Calculations on Ti₃Ni₄Al [P4/mmm, tetragonal] with r²SCAN yield a bare plasma frequency ω_pl of 4.18 eV, a v_F,rms of 2.93 ×10⁵ m/s, a resistivity–mean free path product (ρλ) of 8.64 ×10⁻¹⁶ Ω m², an ω_p,min of 3.96 eV, a maximum plasma frequency of 4.59 eV and a ρλ product along the best axis of 7.36 ×10⁻¹⁶ Ω m².

With r²SCAN, we obtain for Rh5CuZn4 [P4/mmm] a bare plasma frequency ω_pl of 6.08 eV, a v_F,rms of 4.88 ×10⁵ m/s, a resistivity–mean free path product (ρλ) of 7.70 ×10⁻¹⁶ Ω m², an ω_p,min of 5.02 eV, a maximum plasma frequency of 6.54 eV and a ρλ product along the best axis of 6.51 ×10⁻¹⁶ Ω m².

Calculations on Y₇Ni₂Zn [P4/mbm, tetragonal] with r²SCAN yield a bare plasma frequency ω_pl of 2.07 eV, a v_F,rms of 1.94 ×10⁵ m/s, a resistivity–mean free path product (ρλ) of 25.4 ×10⁻¹⁶ Ω m², an ω_p,min of 1.77 eV, a maximum plasma frequency of 2.56 eV and a ρλ product along the best axis of 17.8 ×10⁻¹⁶ Ω m².

With r²SCAN, we obtain for Y₃ThP₄ [Cmmm, orthorhombic] a bare plasma frequency ω_pl of 3.89 eV, a v_F,rms of 8.01 ×10⁵ m/s, a resistivity–mean free path product (ρλ) of 26.1 ×10⁻¹⁶ Ω m², an ω_p,min of 3.79 eV, a maximum plasma frequency of 3.96 eV and a ρλ product along the best axis of 25.0 ×10⁻¹⁶ Ω m².

With r²SCAN+rVV10, we obtain for HgSnSe [Cmcm] a bare plasma frequency ω_pl of 1.18 eV, a v_F,rms of 5.09 ×10⁵ m/s, a resistivity–mean free path product (ρλ) of 193 ×10⁻¹⁶ Ω m², an ω_p,min of 0.83 eV, a maximum plasma frequency of 1.40 eV and a ρλ product along the best axis of 146 ×10⁻¹⁶ Ω m².

Calculations on MgZn₄Al [F-43m, cubic] with r²SCAN yield a bare plasma frequency ω_pl of 7.99 eV, a v_F,rms of 10.5 ×10⁵ m/s and a resistivity–mean free path product (ρλ) of 8.60 ×10⁻¹⁶ Ω m².

Calculations on La₂Pd₂Al [Immm, orthorhombic] with r²SCAN yield a bare plasma frequency ω_pl of 3.79 eV, a v_F,rms of 4.27 ×10⁵ m/s, a resistivity–mean free path product (ρλ) of 15.4 ×10⁻¹⁶ Ω m², an ω_p,min of 3.65 eV, a maximum plasma frequency of 3.85 eV and a ρλ product along the best axis of 14.2 ×10⁻¹⁶ Ω m².

With r²SCAN, we obtain for MgCuAu₂ [P4/mmm, tetragonal] a bare plasma frequency ω_pl of 8.49 eV, a v_F,rms of 12.3 ×10⁵ m/s, a resistivity–mean free path product (ρλ) of 8.65 ×10⁻¹⁶ Ω m², an ω_p,min of 7.64 eV, a maximum plasma frequency of 8.89 eV and a ρλ product along the best axis of 8.04 ×10⁻¹⁶ Ω m².

Calculations on Ti₄RuZn₃ [P4/mmm, tetragonal] with r²SCAN yield a bare plasma frequency ω_pl of 1.91 eV, a v_F,rms of 2.61 ×10⁵ m/s, a resistivity–mean free path product (ρλ) of 37.9 ×10⁻¹⁶ Ω m², an ω_p,min of 1.85 eV, a maximum plasma frequency of 2.02 eV and a ρλ product along the best axis of 34.3 ×10⁻¹⁶ Ω m².

With r²SCAN, we obtain for KAu₃Si₂ [C2/m, monoclinic] a bare plasma frequency ω_pl of 1.31 eV, a v_F,rms of 3.78 ×10⁵ m/s, a resistivity–mean free path product (ρλ) of 113 ×10⁻¹⁶ Ω m², an ω_p,min of 1.21 eV, a maximum plasma frequency of 1.43 eV and a ρλ product along the best axis of 101 ×10⁻¹⁶ Ω m².

With r²SCAN, we obtain for ScMnFe₄ [F-43m, cubic] a bare plasma frequency ω_pl of 3.48 eV, a v_F,rms of 2.21 ×10⁵ m/s, a resistivity–mean free path product (ρλ) of 11.9 ×10⁻¹⁶ Ω m² and a spin polarisation of the current of 31 %.

With r²SCAN, we obtain for La₂Pt₃AuAs₄ [P-4m2, tetragonal] a bare plasma frequency ω_pl of 3.52 eV, a v_F,rms of 5.59 ×10⁵ m/s, a resistivity–mean free path product (ρλ) of 23.8 ×10⁻¹⁶ Ω m², an ω_p,min of 2.25 eV, a maximum plasma frequency of 4.00 eV and a ρλ product along the best axis of 18.8 ×10⁻¹⁶ Ω m².